Simulation summary

HSE06 on r2SCAN geometries predicts that an O atom (bonded to 1 In and 2 Ga; 3.47 Å from the defect) at interstitial H (charge +1; as a hydroxyl; nearest metals Ga at 2.6 Å, In at 2.8 Å, Ga at 2.9 Å, Zn at 3.0 Å and Zn at 3.4 Å) in low-density amorphous InGaZnO4 (4.75 g/cm³) (remark: such values missed their lab check; a learned potential made the glass) has a quadrupole coupling C_Q of ¹⁷O of 5.91 MHz.
HSE06 on r2SCAN geometries predicts that an O atom (bonded to 1 In and 3 Zn; 3.76 Å from the defect) at interstitial H (charge -1; as H on metal; nearest metals In at 1.8 Å, Zn at 1.9 Å, In at 2.5 Å, In at 2.8 Å and Zn at 2.8 Å) in a-InZnO (In:Zn = 1:1) (remark: such values missed their lab check; a learned potential made the glass; usually not the lowest form at this charge) has a quadrupole coupling C_Q of ¹⁷O of -1.61 MHz.
DFT-r2SCAN gives an O atom (bonded to 4 Zn; 3.94 Å from the defect) at interstitial H (charge +1; as a hydroxyl; nearest metals Zn at 2.4 Å, Zn at 2.5 Å, Zn at 2.5 Å, Zn at 2.5 Å and In at 2.6 Å) in a-InZnO (In:Zn = 1:3) (remark: such values missed their lab check; a learned potential made the glass) a quadrupole coupling C_Q of ¹⁷O of -2.07 MHz and a field-gradient asymmetry η of 0.43.
DFT-r2SCAN predicts that an O atom (bonded to 1 In, 1 Ga and 1 Zn; 3.63 Å from the defect) at an O vacancy (charge +2; the missing O was bonded to 1 In and 2 Zn; nearest metals In at 2.1 Å, Zn at 2.3 Å, Zn at 3.0 Å, Ga at 3.3 Å and Zn at 3.4 Å) in amorphous In-Ga-Zn oxide (In:Ga:Zn = 1:3:6) (remark: such values missed their lab check; a learned potential made the glass; the sign means little, as η is near 1) has a quadrupole coupling C_Q of ¹⁷O of -4.39 MHz and a field-gradient asymmetry η of 0.91.